First-principles data

HISS gives a two-dimensional structure of Sb₂STe₂ [R3̄m] (1 layer) a calculated band gap of 1.34 eV.

HSE06 predicts that the (112̄0) surface plane of CdZn₂S₂Te [P3m1] (8.1 Å film) has a calculated band gap of 2.45 eV.

HISS predicts that the (1 0 0) surface plane of YCo₂Si₂ [I4/mmm] (11.5 Å film) has a calculated band gap of 0.00 eV.

HSE06 predicts that the (1 0 0) surface plane of Hf₃Zr₂Ti₂N₇ [C2/m] (9.8 Å film) has a calculated band gap of 0.00 eV.

HSE06 gives the (1 1 0) surface plane of CaAuInGa [C2/m] (8.2 Å film) a calculated band gap of 0.00 eV.

PBEsol+DMFT gives Ti₅O₂ [C2/c] a calculated band gap of 0.00 eV.

LDA+SOC predicts that MgSc₂Mn [P4/mmm] has a calculated band gap of 0.00 eV.

HSE06 predicts that a film with its surfaces parallel to the (100) planes of ordered Sc₀.₂In₀.₈N (about 7 Å thick ({310} on the underlying cubic axes), with Ga for the outermost In) has a calculated band gap of 0.78 eV.